First-principles data

ramsdellite TiO2 (Pnma), Ge substituting for O (site 2 of 2), 1 in 16 by hybrid DFT (HSE06) => calculated largest energy gap near the Fermi level 2.337 eV, calculated E_gap (HOMO-LUMO) 0.232 eV, net magnetic moment of the simulation cell (spin only) 2 μB, maximum atom-resolved spin moment 0.720 μB [lab value: undoped TiO2 (phase not stated): band gap = 3.0 eV (bulk)]
WSn3S5Se3 (Cm, #8) by rev-vdW-DF2 => DOS within ~0.4 eV of E_F 0.410 states/eV per atom
Ta2VCr (P4/mmm, #123) by LDA (VWN) (remark: doubtful: it includes the strain energy of another functional's geometry) => energy of mixing ΔE_mix (reference states: V3Cr and Ta3Cr, both in space group P4/mmm) 2.846 meV per atom
(001) Ca4Sn2N surface (I41/amd, #141), 14.3-Å-thick slab by DFT (r2SCAN) => surface formation energy 0.55 J/m2
TiMo4S8Se2 (Cm, #8), 2D form, 2-layer slab by DFT (r2SCAN) => DOS within ~0.2 eV of E_F 0.294 states/eV per atom
Sr2LiAg3Al2Se8 (P2, #3) by DFT (PBEsol) => formation energy -0.90 eV atom⁻¹
akimotoite (magnesium metasilicate) (R-3, #148), Si-site Pt, 1 in every 8 substituted by MACE-MPA-0 (machine-learned potential) => substitution energy 7.13 eV
FeCoB2 (Pmc21) by DFT (r2SCAN) => magnetization M 0.28 μB/atom
BaMg6Ag4 (P-6m2) by DFT (r2SCAN) => formation energy -0.17 eV atom⁻¹
Pd7WAl16 (P4/mmm), far pair by revTPSS => DOS within ~0.4 eV of E_F 0.406 states/eV per atom
Nb2SSe3 (P-6m2), neutral Se vacancy (site 3 of 3), 36-atom cell by TPSS => DOS within ~0.4 eV of E_F 0.719 states/eV per atom
(10-10) Sc3ZnN surface (R-3c, #167), 7.1-Å-thick slab by BEEF-vdW (remark: doubtful: it includes the strain energy of another functional's geometry) => surface formation energy 1.70 J/m2